Q: What does r²SCAN give for NaGd2Os5Si5 [P4/nmm, #129]?
A: The modulus of rigidity (G) is 63 GPa and the E is 160 GPa.

Task: estimate the r²SCAN+rVV10 result for CaHgC4 [Fmmm, #69].
Answer: bulk elastic modulus 102 GPa

Q: What does r²SCAN give for ScNiSi2 [Cmcm, #63]?
A: The volume is 14.0 Å³/atom.

Task: estimate the r²SCAN result for the La5Ge3C (21-32) surface [P6_3/mcm, #193].
Answer: surface energy σ 0.84 J m⁻²